CeNiC2 in #38 | r²SCAN | computed bandgap energy: 0.00 eV